Simulation summary

[r²SCAN] orthorhombic Nb2Al3 [#43]: resistivity times mean free path along worst axis = 21.2 ×10⁻¹⁶ Ω m²
[r²SCAN] monoclinic Co7Al3 [#12]: resistivity times mean free path along worst axis = 14.6 ×10⁻¹⁶ Ω m², spin polarisation of current = 82 %
[r²SCAN] tetragonal CaRh2GaSi [#107]: resistivity times mean free path along worst axis = 17.4 ×10⁻¹⁶ Ω m²
[r²SCAN] tetragonal Sr2AgIn3Al4 [#115]: resistivity times mean free path along worst axis = 103 ×10⁻¹⁶ Ω m²
[r²SCAN] orthorhombic Ni3In [#59]: resistivity times mean free path along worst axis = 16.4 ×10⁻¹⁶ Ω m²
[r²SCAN] orthorhombic Pt6AuZn5 [#71]: resistivity times mean free path along worst axis = 15.7 ×10⁻¹⁶ Ω m²
[r²SCAN] CaLaNi2Pt6B2 [Cmmm]: resistivity times mean free path along worst axis = 26.9 ×10⁻¹⁶ Ω m²
[r²SCAN] Mg3Ag4Al4 [Immm]: resistivity times mean free path along worst axis = 16.9 ×10⁻¹⁶ Ω m²
[r²SCAN] tetragonal Nb2NiPd [#123]: resistivity times mean free path along worst axis = 8.09 ×10⁻¹⁶ Ω m²
[r²SCAN] monoclinic Y4PdBi [#11]: resistivity times mean free path along worst axis = 44.4 ×10⁻¹⁶ Ω m², spin polarisation of current = 13 %
[r²SCAN] monoclinic La7Pt5 [#12]: resistivity times mean free path along worst axis = 29.7 ×10⁻¹⁶ Ω m²
[r²SCAN+U] monoclinic BiCrBO5 [#15]: resistivity times mean free path along worst axis = 300 ×10⁻¹⁶ Ω m², spin polarisation of current = 100 %
[r²SCAN] orthorhombic CaPdGa3 [#63]: resistivity times mean free path along worst axis = 25.0 ×10⁻¹⁶ Ω m²
[r²SCAN] hexagonal Mn6Si2B [#189]: resistivity times mean free path along worst axis = 23.3 ×10⁻¹⁶ Ω m², spin polarisation of current = 35 %
[r²SCAN] orthorhombic V3Fe5 [#65]: resistivity times mean free path along worst axis = 13.3 ×10⁻¹⁶ Ω m², spin polarisation of current = -16 %
[r²SCAN] Ca2YCu2Al7 [R-3m]: resistivity times mean free path along worst axis = 30.4 ×10⁻¹⁶ Ω m²
[r²SCAN] hexagonal DyPtIn [#189]: resistivity times mean free path along worst axis = 23.7 ×10⁻¹⁶ Ω m²
[r²SCAN] tetragonal La2IrPd3As4 [#115]: resistivity times mean free path along worst axis = 52.6 ×10⁻¹⁶ Ω m², spin polarisation of current = 12 %
[r²SCAN] Sc4Pt2AgGa [R-3m]: resistivity times mean free path along worst axis = 14.7 ×10⁻¹⁶ Ω m²
[r²SCAN] hexagonal Ti5Ru [#194]: resistivity times mean free path along worst axis = 21.1 ×10⁻¹⁶ Ω m², spin polarisation of current = -14 %
[r²SCAN] La6SnSb [P4/mmm]: resistivity times mean free path along worst axis = 14.1 ×10⁻¹⁶ Ω m²
[r²SCAN] orthorhombic Sr2Pd3Sn4 [#69]: resistivity times mean free path along worst axis = 22.0 ×10⁻¹⁶ Ω m²
[r²SCAN] Hf2Ta2Pd [I4/mmm]: resistivity times mean free path along worst axis = 16.6 ×10⁻¹⁶ Ω m²
[r²SCAN] orthorhombic CaPt2Au10 [#69]: resistivity times mean free path along worst axis = 23.4 ×10⁻¹⁶ Ω m²